Relaxed structures from a DFT study of Mn on Al's site at the As core of the 90° Shockley partial in AlAs (F-43m)

They can include metastable forms and reference structures, such as a clean host or a free molecule. Learned potentials proposed many of the starting structures, and made any amorphous part.

The defect in the dipole's cell (Al287As288Mn, charge -2, net moment 4 μB), relaxed in r2SCAN:
576
Lattice="19.6482 -19.728 0.0167 22.0094 19.728 -0.0284 0 0 16.0645" pbc="T T T"
As 10.988 -10.261 0.014
As 17.979 -10.267 0.007
As 24.898 -10.251 0.004
Al 20.301 -9.449 0.007
As 20.336 -6.988 0.01
As 27.229 -7.002 0.011
Al 22.655 -6.16 0.01
Al 29.539 -6.201 0.027
Al 8.609 -6.124 0.014
As 29.598 -3.754 0.029
As 8.515 -3.667 0.015
As 15.846 -3.69 -0.001
As 22.774 -3.702 0.012
Al 3.813 -2.863 0.005
Al 18.208 -2.87 0.007
Al 25.096 -2.861 0.006
As 18.573 -0.428 0
Al 1.102 0.417 0.009
Al 7.93 0.404 0.037
Al 20.894 0.419 -0.006
As 28.241 2.829 0.006
As 35.482 2.846 0.001
As 21.201 2.872 0.004
Al 23.539 3.702 0.006
Al 16.691 3.755 0.005
As 30.65 6.113 0.016
As 16.758 6.196 0.01
As 23.642 6.167 0.004
Al 19.055 7 0.005
Al 25.976 6.98 0.01
Al 32.984 6.972 -0.007
As 12.154 9.425 -0.007
As 26.003 9.449 0
As 19.069 9.452 0.006
Al 14.455 10.227 0.03
Al 21.369 10.281 -0.004
Al 28.33 10.277 0.006
As 21.324 12.741 -0.012
As 28.299 12.745 -0.011
Al 16.714 13.49 -0.005
Al 23.63 13.567 -0.015
Al 18.877 16.832 -0.025
As 3.44 -0.415 0.069
Al 30.652 3.613 0.094
As 14.424 12.671 0.073
Al 31.906 -2.967 0.199
Al 13.973 0.615 0.255
As 32.412 -0.566 0.676
Al 11.649 0.607 1.363
As 34.737 -0.609 1.713
As 12.256 -3.574 1.859
As 10.969 2.934 1.924
As 16.979 -16.841 2.004
Al 19.288 -16.015 2.013
As 19.174 -13.557 2.013
As 26.067 -13.524 1.992
Al 14.488 -12.741 2.013
Al 21.485 -12.737 2.014
As 14.482 -10.261 2.011
As 21.449 -10.279 2.014
As 28.338 -10.276 2.002
Al 23.756 -9.451 2.015
Al 30.654 -9.516 2.015
Al 9.828 -9.399 2.029
Al 16.816 -9.44 2.017
As 30.64 -7.087 2.022
As 16.855 -6.972 2.023
As 23.78 -6.999 2.016
As 9.84 -6.904 2.019
Al 19.192 -6.158 2.021
Al 26.09 -6.191 2.014
Al 12.19 -6.059 1.952
As 5.031 -3.669 2.022
As 19.32 -3.698 2.029
As 26.169 -3.743 2.011
Al 35.122 -3.026 2.002
Al 21.66 -2.862 2.019
Al 28.47 -2.934 2.018
Al 14.7 -2.816 1.99
As 28.807 -0.527 1.956
As 21.973 -0.411 2.02
Al 17.542 0.406 2.041
Al 24.316 0.425 1.986
Al 39.332 0.433 1.969
As 4.227 2.871 1.997
As 17.771 2.866 2.013
As 24.694 2.875 2.013
Al 34.191 3.632 2.001
Al 20.077 3.7 2.017
Al 27.077 3.667 2.014
Al 6.49 3.757 1.963
Al 13.236 3.795 1.975
As 27.146 6.146 2.016
As 34.171 6.125 1.991
As 13.297 6.23 2.009
As 20.183 6.161 2.014
Al 8.716 7.014 1.961
Al 15.606 6.986 2.017
Al 22.495 6.994 2.012
Al 29.496 6.952 2.037
As 15.614 9.428 2.029
As 29.516 9.446 2.014
As 22.525 9.459 2.007
Al 17.909 10.253 2.014
Al 24.843 10.286 2.006
As 17.868 12.705 2.01
As 24.811 12.753 1.996
Al 20.155 13.548 1.997
Al 27.132 13.594 1.999
As 20.04 16.005 1.98
Al 22.325 16.849 1.978
As 22.001 19.304 1.983
Al 32.922 -6.272 2.117
Al 7.356 -2.79 2.057
As 15.266 -0.422 2.068
Al 4.645 0.425 2.052
As 31.837 2.832 2.1
As 7.025 -0.341 2.179
As 32.86 -3.839 2.253
Mn 31.053 0.453 2.528
As 11.792 -0.387 3.678
Al 35.716 0.412 3.829
Al 11.199 -2.759 3.929
As 38.113 -0.419 3.907
Al 27.715 0.374 3.902
As 20.444 -16.851 4.019
Al 22.744 -16.024 4.025
As 15.68 -13.563 4.016
As 22.63 -13.568 4.022
Al 18.004 -12.74 4.02
Al 24.929 -12.742 4.017
As 10.991 -10.269 4.031
As 17.98 -10.276 4.02
As 24.884 -10.293 4.021
Al 20.302 -9.455 4.022
Al 27.188 -9.494 4.015
Al 13.315 -9.398 4.012
As 27.181 -7.06 4.024
As 20.34 -6.995 4.023
As 13.335 -6.907 3.994
Al 29.497 -6.332 4.031
Al 22.658 -6.162 4.023
Al 15.695 -6.121 4.03
Al 8.683 -6.006 4.031
As 29.464 -3.923 4.018
As 36.278 -3.77 4.024
As 15.796 -3.655 4.043
As 22.778 -3.705 4.024
As 8.712 -3.489 4.037
Al 3.793 -2.873 4.021
Al 18.18 -2.854 4.035
Al 25.1 -2.877 4.017
As 3.449 -0.42 4.015
As 25.385 -0.424 4.007
Al 1.129 0.423 3.996
Al 14.089 0.391 4.043
As 28.238 2.816 4.032
As 14.325 2.864 3.969
As 21.21 2.874 4.026
As 35.453 2.864 3.982
As 7.564 3.015 3.998
Al 16.626 3.683 4.012
Al 23.545 3.708 4.018
Al 37.787 3.698 3.976
Al 9.866 3.786 3.953
As 16.725 6.142 4.022
As 9.859 6.23 3.964
As 23.653 6.175 4.019
Al 12.157 7.017 4.012
Al 19.029 6.969 4.019
Al 25.987 6.996 4.017
Al 32.989 6.964 4.006
As 19.056 9.426 4.017
As 12.15 9.451 4.021
As 26.025 9.473 4.012
Al 14.464 10.211 4.041
Al 21.358 10.266 4.014
Al 28.357 10.319 4.014
As 21.317 12.726 4.004
As 28.36 12.809 4.002
Al 16.716 13.504 4.022
Al 23.622 13.556 4.001
As 23.5 16.015 3.988
Al 18.872 16.856 3.972
As 18.557 -0.411 4.098
Al 20.895 0.421 4.056
Al 30.665 3.606 4.088
As 30.651 6.107 4.071
As 14.445 12.643 4.073
Al 31.667 -3.021 4.279
Al 8.047 0.615 4.272
As 31.119 -0.646 4.865
Al 10.366 0.605 5.385
As 28.83 -0.632 5.841
As 34.81 -0.48 5.883
Al 39.296 0.419 5.922
As 10.98 2.937 5.94
As 16.959 -16.852 6.014
Al 19.276 -16.026 6.025
As 19.166 -13.565 6.03
As 26.064 -13.524 6.04
Al 14.509 -12.725 6.024
Al 21.479 -12.745 6.031
As 14.491 -10.251 6.016
As 21.443 -10.285 6.032
As 28.338 -10.278 6.025
Al 23.75 -9.458 6.027
Al 30.649 -9.502 6.049
Al 9.828 -9.401 6.037
Al 16.825 -9.44 6.027
As 16.867 -6.977 6.024
As 23.77 -7.007 6.034
As 9.839 -6.907 6.036
Al 19.202 -6.16 6.031
Al 26.082 -6.215 6.035
Al 12.187 -6.059 6.022
As 26.141 -3.769 6.04
As 5.008 -3.701 6.02
As 19.336 -3.703 6.031
As 12.245 -3.572 6.025
Al 28.453 -3.047 6.026
Al 21.677 -2.866 6.036
Al 35.118 -2.943 6.013
Al 7.32 -2.808 6.028
As 22.028 -0.419 6.047
Al 24.353 0.433 6.03
As 4.218 2.876 6.024
As 17.745 2.864 6.029
As 24.69 2.884 6.03
Al 13.268 3.727 5.986
Al 20.064 3.692 6.028
Al 27.058 3.684 6.014
Al 34.272 3.685 6.03
Al 6.49 3.756 6.031
As 13.291 6.179 6.007
As 20.175 6.156 6.029
As 27.139 6.158 6.029
As 34.197 6.158 6.013
Al 8.717 7.008 5.985
Al 15.596 6.967 6.03
Al 22.49 6.986 6.025
Al 29.48 6.983 6.05
As 15.611 9.412 6.044
As 22.52 9.45 6.022
As 29.51 9.467 6.03
Al 17.909 10.237 6.024
Al 24.839 10.274 6.019
As 17.876 12.687 6.017
As 24.801 12.737 6.009
Al 20.156 13.553 6.008
Al 27.12 13.57 6.006
As 20.038 16.016 5.983
Al 22.325 16.857 5.991
As 22.005 19.316 5.968
As 30.64 -7.069 6.059
Al 32.947 -6.311 6.099
Al 14.659 -2.793 6.069
As 6.751 -0.409 6.103
Al 4.478 0.415 6.061
Al 17.367 0.418 6.089
As 31.949 2.825 6.144
As 32.913 -3.883 6.166
As 14.982 -0.347 6.194
Al 32.58 0.426 6.451
As 10.221 -0.404 7.683
Al 10.834 -2.784 7.938
Al 35.949 0.384 7.863
As 20.434 -16.853 8.036
Al 22.732 -16.022 8.043
As 15.679 -13.559 8.036
As 22.634 -13.56 8.04
Al 18.004 -12.735 8.04
Al 24.924 -12.697 8.034
As 10.989 -10.266 8.049
As 17.978 -10.27 8.04
As 24.899 -10.249 8.037
Al 13.323 -9.428 8.029
Al 20.302 -9.449 8.041
Al 27.211 -9.449 8.032
As 13.365 -6.953 8.008
As 20.34 -6.987 8.045
As 27.232 -6.998 8.044
Al 22.662 -6.158 8.046
Al 8.609 -6.124 8.047
Al 15.716 -6.147 8.035
As 36.281 -3.799 8.001
As 8.515 -3.667 8.049
As 15.848 -3.691 8.033
As 22.791 -3.696 8.049
Al 3.812 -2.863 8.037
Al 18.211 -2.869 8.043
Al 25.12 -2.865 8.049
As 18.579 -0.426 8.038
As 25.545 -0.418 7.987
As 38.264 -0.435 7.961
Al 1.102 0.417 8.038
Al 20.902 0.421 8.036
Al 27.936 0.398 7.971
As 28.248 2.849 8.014
As 35.475 2.826 8.024
As 7.629 2.879 8.012
As 21.203 2.874 8.038
As 14.404 3.015 8.021
Al 23.54 3.706 8.038
Al 37.793 3.702 8.007
Al 9.884 3.768 7.955
Al 16.689 3.757 8.039
As 9.854 6.211 7.988
As 16.756 6.199 8.043
As 23.641 6.169 8.037
Al 12.161 6.985 8.017
Al 19.053 7.002 8.037
Al 25.976 6.977 8.039
Al 32.989 6.967 8.025
As 12.153 9.422 8.03
As 26.003 9.446 8.032
As 19.068 9.454 8.038
Al 21.368 10.282 8.029
Al 28.329 10.277 8.04
As 21.323 12.742 8.019
As 28.298 12.745 8.023
Al 16.719 13.482 8.02
Al 23.63 13.567 8.017
As 23.512 16.026 8.002
Al 18.883 16.829 7.995
Al 29.545 -6.209 8.064
As 29.607 -3.749 8.064
As 3.439 -0.415 8.1
Al 7.93 0.404 8.071
Al 30.644 3.628 8.101
As 30.652 6.118 8.056
Al 14.462 10.203 8.055
As 14.438 12.639 8.089
Al 31.933 -3.027 8.224
Al 13.97 0.617 8.29
As 32.51 -0.624 8.706
Al 11.647 0.608 9.397
As 34.788 -0.625 9.77
As 12.255 -3.575 9.892
As 16.978 -16.844 10.035
Al 19.288 -16.015 10.044
As 19.175 -13.556 10.045
As 26.067 -13.523 10.026
Al 14.476 -12.763 10.046
Al 21.486 -12.733 10.046
As 14.476 -10.278 10.043
As 21.455 -10.274 10.046
As 28.337 -10.274 10.037
Al 16.812 -9.448 10.05
Al 23.763 -9.441 10.049
Al 12.189 -6.06 9.985
Al 35.156 -3.056 10.031
Al 14.698 -2.816 10.022
As 28.87 -0.455 10.031
As 22.025 -0.409 10.041
Al 24.389 0.419 10.01
Al 39.322 0.429 9.988
As 4.228 2.871 10.029
As 10.968 2.934 9.957
As 17.771 2.87 10.046
As 24.704 2.874 10.039
Al 34.191 3.58 10.034
Al 20.077 3.703 10.05
Al 6.49 3.758 9.996
Al 13.235 3.795 10.008
As 27.147 6.141 10.045
As 34.152 6.084 10.025
As 13.297 6.23 10.043
As 20.182 6.164 10.046
Al 8.716 7.015 9.995
Al 22.494 6.995 10.046
As 29.515 9.445 10.047
As 22.523 9.46 10.04
Al 17.908 10.253 10.047
Al 24.842 10.285 10.039
As 17.866 12.706 10.042
As 24.809 12.752 10.029
Al 20.154 13.548 10.029
Al 27.129 13.594 10.032
As 20.037 16.006 10.009
Al 22.322 16.849 10.008
As 21.994 19.304 10.008
Al 30.65 -9.513 10.051
Al 9.828 -9.402 10.062
As 30.638 -7.083 10.064
As 16.856 -6.977 10.056
As 23.796 -6.985 10.05
As 9.839 -6.906 10.052
Al 32.942 -6.331 10.134
Al 19.195 -6.159 10.054
Al 26.109 -6.168 10.052
As 5.029 -3.669 10.054
As 19.331 -3.696 10.061
As 26.216 -3.71 10.054
Al 21.675 -2.859 10.055
Al 28.535 -2.911 10.079
Al 7.354 -2.79 10.09
As 15.265 -0.421 10.1
Al 4.644 0.425 10.084
Al 17.54 0.409 10.073
As 31.77 2.794 10.149
Al 27.081 3.663 10.054
Al 15.607 6.985 10.052
Al 29.493 6.953 10.075
As 15.614 9.426 10.066
As 32.914 -3.913 10.24
As 7.024 -0.341 10.211
Al 31.157 0.399 10.442
As 11.791 -0.388 11.71
As 38.131 -0.422 11.939
Al 35.742 0.405 11.904
As 20.445 -16.85 12.05
As 15.677 -13.568 12.049
Al 24.932 -12.735 12.05
Al 27.195 -9.476 12.049
Al 13.313 -9.403 12.044
As 13.335 -6.911 12.025
Al 11.198 -2.759 11.961
As 3.444 -0.42 12.045
As 25.439 -0.418 12.041
Al 1.123 0.423 12.024
As 14.325 2.864 12.002
As 35.449 2.853 12.023
As 7.564 3.015 12.03
Al 16.625 3.685 12.046
Al 37.785 3.693 12.009
Al 9.865 3.787 11.986
As 9.859 6.231 11.996
As 23.654 6.172 12.048
Al 12.157 7.018 12.045
Al 32.989 6.953 12.044
As 26.025 9.469 12.043
Al 21.356 10.267 12.047
Al 28.355 10.32 12.046
As 21.314 12.728 12.038
As 28.359 12.809 12.034
Al 23.619 13.557 12.034
As 23.496 16.016 12.02
Al 18.876 16.851 12.009
Al 22.745 -16.021 12.057
As 22.634 -13.564 12.054
Al 18.002 -12.741 12.052
As 10.991 -10.277 12.062
As 17.981 -10.277 12.052
As 24.891 -10.283 12.054
Al 20.304 -9.453 12.054
As 20.347 -6.992 12.055
As 27.195 -7.038 12.061
Al 29.505 -6.283 12.071
Al 22.666 -6.156 12.057
Al 15.694 -6.123 12.061
Al 8.682 -6.006 12.063
As 29.518 -3.866 12.083
As 36.283 -3.775 12.072
As 15.797 -3.656 12.072
As 22.797 -3.699 12.056
As 8.711 -3.489 12.069
Al 3.79 -2.872 12.053
Al 18.181 -2.853 12.062
Al 25.124 -2.867 12.066
As 18.567 -0.411 12.119
Al 14.087 0.392 12.074
Al 20.91 0.42 12.07
Al 27.789 0.369 12.081
As 28.225 2.827 12.083
As 21.215 2.874 12.053
Al 23.552 3.703 12.052
As 16.724 6.145 12.058
As 30.652 6.1 12.102
Al 19.029 6.971 12.053
Al 25.988 6.991 12.052
As 19.054 9.428 12.051
As 12.151 9.452 12.054
Al 14.466 10.209 12.081
As 14.447 12.639 12.118
Al 16.717 13.501 12.059
Al 31.773 -3.027 12.232
Al 30.633 3.603 12.173
Al 8.046 0.616 12.305
As 31.463 -0.643 12.602
Al 10.366 0.605 13.417
As 16.959 -16.851 14.047
As 14.49 -10.254 14.048
As 28.935 -0.533 14.012
As 34.888 -0.472 13.969
Al 39.301 0.419 13.963
As 10.981 2.938 13.972
Al 13.269 3.727 14.018
As 13.292 6.179 14.039
As 34.195 6.152 14.049
Al 8.718 7.012 14.016
As 24.8 12.737 14.04
Al 20.154 13.554 14.044
Al 27.119 13.571 14.038
As 20.035 16.017 14.024
Al 22.323 16.857 14.026
As 22.01 19.317 14.001
Al 19.276 -16.026 14.056
As 19.169 -13.564 14.061
As 26.065 -13.522 14.072
Al 14.507 -12.728 14.058
Al 21.481 -12.741 14.063
As 21.448 -10.281 14.064
As 28.341 -10.273 14.055
Al 30.65 -9.491 14.079
Al 9.828 -9.402 14.068
Al 16.823 -9.441 14.058
Al 23.755 -9.449 14.059
As 30.642 -7.059 14.089
As 16.866 -6.978 14.055
As 23.782 -6.996 14.067
As 9.839 -6.907 14.066
Al 32.942 -6.282 14.137
Al 19.201 -6.161 14.061
Al 26.093 -6.186 14.071
Al 12.186 -6.06 14.053
As 5.006 -3.701 14.052
As 19.334 -3.704 14.058
As 26.183 -3.741 14.079
As 12.245 -3.572 14.055
Al 21.674 -2.866 14.061
Al 28.485 -2.917 14.078
Al 35.123 -2.935 14.065
Al 7.319 -2.807 14.06
Al 14.659 -2.793 14.099
As 6.749 -0.408 14.134
As 22.021 -0.42 14.065
Al 4.476 0.415 14.092
Al 17.371 0.417 14.112
Al 24.347 0.426 14.054
As 4.218 2.877 14.055
As 17.747 2.863 14.058
As 24.691 2.88 14.065
Al 20.066 3.69 14.057
Al 27.061 3.684 14.081
Al 34.259 3.675 14.071
Al 6.49 3.758 14.063
As 20.176 6.154 14.059
As 27.138 6.159 14.065
Al 15.595 6.972 14.067
Al 22.492 6.984 14.056
Al 29.48 6.982 14.086
As 15.609 9.418 14.088
As 22.521 9.449 14.053
As 29.51 9.466 14.058
Al 17.908 10.239 14.06
Al 24.839 10.273 14.051
As 17.874 12.689 14.057
As 32.907 -3.854 14.21
As 14.985 -0.348 14.222
As 31.941 2.798 14.179
Al 32.624 0.395 14.436
As 10.221 -0.404 15.715
Al 35.983 0.407 15.937
As 13.364 -6.951 16.039
Al 10.835 -2.784 15.969
As 38.287 -0.431 16.011
Al 27.827 0.367 16.005
As 7.629 2.88 16.043
Al 37.795 3.711 16.039
Al 9.884 3.769 15.986
As 9.856 6.212 16.018
Al 12.162 6.987 16.047
As 23.513 16.026 16.035
As 20.433 -16.853 16.068
Al 22.731 -16.023 16.074
As 15.685 -13.551 16.069
As 22.634 -13.561 16.072
Al 18.008 -12.732 16.071
Al 24.923 -12.698 16.066
Al 13.322 -9.425 16.06
Al 27.21 -9.45 16.063
Al 15.715 -6.147 16.065
As 36.274 -3.795 16.054
As 25.445 -0.415 16.053
As 14.405 3.014 16.053
